Simulation summary

crystal, space group, case, theory, relative energy E_rel (reference: I41md structure) [meV/atom]
hexagonal NbP (niobium monophosphide), P6_3/mmc, starting prototype: wurtzite, DFT (PBE), 449.4